Calculated properties

gaseous CH3CF2 (name: 1,1-difluoroethyl radical) was studied in binary-encounter-Bethe (BEB) theory on G0W0 levels//ωB97X-D3(BJ) (remark: this method missed its lab check), where its peak total electron-impact ionization cross section equals 6.89 Å². F on O's site next to Hf on Al's site in theta-Al2O3 (C2/m) (charge -1, spin 1/2, on the O site with 3 Al at a mean 1.83 Å and the Al site with 6 O at a mean 1.93 Å, about C1 symmetry, nucleus: Al with 6 O at 1.85 to 1.98 Å, 3.15 Å from the atom with the most spin) was studied in PBEsol on HSE06 geometries (remark: the isotropic part lacks core polarization), where its isotropic ²⁷Al hyperfine coupling a equals 35.6 MHz and its axial ²⁷Al hyperfine coupling b (A∥ = a + 2b) equals 1.15 MHz. Ta_Hf near the a-HfO2/a-SiO2 interface (interface 2, depth 0.1 Å into a-HfO2, 7 oxygen neighbors) was studied in HSE (remark: one site in one model; shallow levels aren't counted; includes a wider rearrangement of the stack), where its stable charge with the Fermi level at the VBM of amorphous HfO2 equals 1 e and its stable charge with the Fermi level at the CBM of amorphous HfO2 equals -4 e. a single manganese atom substituted into the molybdenum lattice 5.2 Å beneath the (111) face was studied in rev-vdW-DF2, where its height of Mn above the clean surface's top atoms equals -5.26 Å, its displacement of Mn from the lattice site equals 0.06 Å, its distance from Mn to the nearest Mo equals 2.58 Å, its Bader charge of Mn equals -0.03 e, its change in the slab's magnetic moment equals 1.1 μB and its largest displacement of a host atom equals 0.07 Å. One impact of a neutral 25 eV Ar atom on F-bearing amorphous SiO2, rearranged (0° incidence (along the normal), aimed 0.1 Å from the top Si atom, passing an F 0.8 Å above the top at 0.89 Å and an Si 0.4 Å below the top at 0.10 Å, slab temperature 0 K, at the time the force on the projectile peaks) was studied in r²SCAN+rVV10 on r²SCAN geometries (remark: not checked against measurements; one trajectory, not a mean; a learned potential made the glass), where its potential energy (relative to the slab at rest and the projectile far away) equals 7.00 eV. HBr-adsorbed GaAs(110) (surface density 6.7 HBr nm⁻², no preadsorbed species) (A = 1.35 nm² per surface cell) was studied in r²SCAN+rVV10 (remark: a rebuilt layer, which a real surface needn't reach), where its mean Bader charge before the modification (lifted surface Ga bonded to 1 Br of the added atoms) equals 0.68 e, its mean Bader charge after the modification (lifted surface Ga bonded to 1 Br of the added atoms) equals 0.98 e, its mean length of the intact back bonds to As before the modification (lifted surface Ga bonded to 1 Br of the added atoms) equals 2.417 Å and its mean length of the intact back bonds to As after the modification (lifted surface Ga bonded to 1 Br of the added atoms) equals 2.447 Å. tetragonal (P42/nmc) HfO2 with Sc on 12.5% of the cation sites and compensating vacancies on 3.12% of the O sites (clamped to the polar phase's (111) plane at +2% biaxial strain, in its own lowest orientation, one quasi-random Hf28Sc4O62 cell) was studied in r²SCAN (remark: the same calculation in r2SCAN+rVV10 missed its lab check; the tetragonal cell is distorted, and is tetragonal only on average), where its energy relative to the polar Pca21 film equals -5.2 meV per formula unit. a lone Os ad-atom on Pd(111) was studied in GGA-PBEsol (remark: the same calculation in r2SCAN+rVV10 missed its lab check on barriers; functionals disagree on its spin), where its hopping diffusion barrier in the easiest direction equals 0.094 eV. diffusion of Ru along the coincidence interface between Cu(111) and Ti-terminated TiN(111) (commensurate 4:3 interface supercell, rotated 30°, TiN strained -2.4%/-2.4%) was studied in GGA-PBEsol (remark: the same calculation in r2SCAN missed its lab check; an idealized interface), where its migration barrier of the pair of substitutional Ru and a vacancy on Cu sites (along [-101]) equals 0.84 eV and its migration barrier of the pair of substitutional Ru and a vacancy on Cu sites (along [1-21]) equals 0.84 eV. the reaction Rh(CH3C(O)CHC(CH2)O)* → Rh* + CH3C(O)CHC(CH2)O* on Rh(100) was studied in harmonic transition-state theory on rev-vdW-DF2 (remark: this method missed its lab check on barriers; the barrier may be too low, as DFT didn't follow the whole path; an earlier saddle may be higher), where its log10 of the forward rate constant in s⁻¹ (200 °C) equals 2.2, its log10 of the forward rate constant in s⁻¹ (300 °C) equals 4.0, its log10 of the forward rate constant in s⁻¹ (400 °C) equals 5.3 and its log10 of the backward rate constant in s⁻¹ (300 °C, per site at unit coverages) equals 5.3. Within DD-r²SCAN, the silicon-zinc pair (Si_Ga–Zn_Ga) in InGaZnO4 (No. 10) (cation-ordered cell, M = 1 μB at charge +1, M = 0 μB at charge 0) (remark: such values missed their lab check) is found to have an emission width at 0 K (electron capture at charge +1) of 0.52 eV. Within r²SCAN+rVV10, a surface O atom (bonded to Ta, and to Ta of the adsorbate; 0.1 Å below the adsorbate-free surface's top heavy atom; one of 2 alike) beside the adsorbed product of the step O-H* + O-TaCl4* → (O)2TaCl3* + HCl (earlier: TaCl5 binds at O-H and loses Cl as HCl) on a-Ta2O5 with OH coverage of 4.7 nm⁻² (areal coverage of 0.79 per square nanometer) (remark: one small patch, and a learned potential made the glass; the surface is metastable, as it has a lower form; the product may have lower forms) is found to have a bond length O-Ta of 1.91 Å and a bond length O-Ta (to the adsorbate) of 1.94 Å.